crystal	space group	experimental value	functional	remark	result
Co₅Pd	No. 38	-	MEAM (force field)	-	Voigt–Reuss–Hill shear modulus 102.9 GPa; isotropic Young's modulus in the Voigt–Reuss–Hill (VRH) scheme 269.6 GPa; ν_VRH 0.310; polycrystalline longitudinal elastic wave velocity vl 6.325 km s⁻¹; speed of sound (shear waves, polycrystal) 3.318 km s⁻¹; Debye temperature derived from elastic moduli 484.2 K
ordered Ba₀.₅Ca₀.₅WS₃	No. 123	-	SevenNet-l3i5 (machine-learned potential)	-	Voigt–Reuss–Hill shear modulus 23.80 GPa; isotropic Young's modulus in the Voigt–Reuss–Hill (VRH) scheme 65.95 GPa; elastic stiffness constant C11 160.0 GPa; elastic stiffness constant C12 80.53 GPa; elastic stiffness constant C13 66.77 GPa; elastic stiffness constant C33 124.7 GPa
B3 AlP	-	-	DFT-PBE	-	Voigt–Reuss–Hill shear modulus 46.81 GPa; isotropic Young's modulus in the Voigt–Reuss–Hill (VRH) scheme 118.1 GPa; elastic stiffness constant C11 125.4 GPa; elastic stiffness constant C12 61.31 GPa; elastic stiffness constant C44 60.32 GPa
PdNi₃Si₄	No. 6	-	GFN1-xTB (tight binding)	doubtful: it relaxed to a cell whose proportions differ from the given one's by over 8%	Voigt–Reuss–Hill shear modulus 26.72 GPa; isotropic Young's modulus in the Voigt–Reuss–Hill (VRH) scheme 73.66 GPa; ν_VRH 0.378; polycrystalline longitudinal elastic wave velocity vl 4.892 km s⁻¹; speed of sound (shear waves, polycrystal) 2.164 km s⁻¹; Debye temperature derived from elastic moduli 299.1 K
LiY₃Pd₂Cd₂	No. 166	-	PET-OMat-S (machine-learned potential)	-	Voigt–Reuss–Hill shear modulus 8.91 GPa; isotropic Young's modulus in the Voigt–Reuss–Hill (VRH) scheme 25.21 GPa; elastic stiffness constant C11 65.83 GPa; elastic stiffness constant C12 57.30 GPa; elastic stiffness constant C13 43.28 GPa; elastic stiffness constant C33 48.54 GPa
ordered Hf₀.₈Zr₀.₂N	No. 166	-	PET-MAD-S 1.6 (machine-learned potential)	-	Voigt–Reuss–Hill shear modulus 130.7 GPa; isotropic Young's modulus in the Voigt–Reuss–Hill (VRH) scheme 328.2 GPa; elastic stiffness constant C11 387.8 GPa; elastic stiffness constant C12 120.1 GPa; elastic stiffness constant C13 163.1 GPa; elastic stiffness constant C33 344.9 GPa
NiAs2O6	P-31m	-	DFT-PBEsol	-	Voigt–Reuss–Hill shear modulus 90.62 GPa; isotropic Young's modulus in the Voigt–Reuss–Hill (VRH) scheme 231.2 GPa; elastic stiffness constant C11 380.0 GPa; elastic stiffness constant C12 159.6 GPa; elastic stiffness constant C13 80.85 GPa; elastic stiffness constant C33 224.7 GPa
ordered Ta₀.₅Nb₀.₅TiAl₆	No. 47	-	PET-OMat-S (machine-learned potential)	-	Voigt–Reuss–Hill shear modulus 86.39 GPa; isotropic Young's modulus in the Voigt–Reuss–Hill (VRH) scheme 206.5 GPa; ν_VRH 0.195; polycrystalline longitudinal elastic wave velocity vl 7.102 km s⁻¹; speed of sound (shear waves, polycrystal) 4.370 km s⁻¹; Debye temperature derived from elastic moduli 570.8 K
zinc blende AlAs	-	shear modulus = 44 GPa, Young's modulus = 116 GPa	PET-MAD-S 1.6 (machine-learned potential)	-	Voigt–Reuss–Hill shear modulus 40.01 GPa; isotropic Young's modulus in the Voigt–Reuss–Hill (VRH) scheme 100.4 GPa; total energy with respect to the P63/mmc structure -322.4 meV per atom
BaLaAl₈	No. 65	-	PET-OMAD-S (machine-learned potential)	-	Voigt–Reuss–Hill shear modulus 16.73 GPa; isotropic Young's modulus in the Voigt–Reuss–Hill (VRH) scheme 45.73 GPa; ν_VRH 0.367; polycrystalline longitudinal elastic wave velocity vl 4.596 km s⁻¹; speed of sound (shear waves, polycrystal) 2.109 km s⁻¹; Debye temperature derived from elastic moduli 253.6 K
ordered AgCl₀.₅I₀.₅	No. 166	-	PET-OMat-S (machine-learned potential)	-	Voigt–Reuss–Hill shear modulus 7.80 GPa; isotropic Young's modulus in the Voigt–Reuss–Hill (VRH) scheme 21.90 GPa; elastic stiffness constant C11 53.27 GPa; elastic stiffness constant C12 36.20 GPa; elastic stiffness constant C13 30.37 GPa; elastic stiffness constant C33 47.32 GPa
In₂Ga₃AlSb₆	No. 156	-	DFT-PBEsol	doubtful	Voigt–Reuss–Hill shear modulus 20.54 GPa; isotropic Young's modulus in the Voigt–Reuss–Hill (VRH) scheme 53.94 GPa; elastic stiffness constant C11 74.61 GPa; elastic stiffness constant C12 42.94 GPa; elastic stiffness constant C13 25.94 GPa; elastic stiffness constant C33 94.43 GPa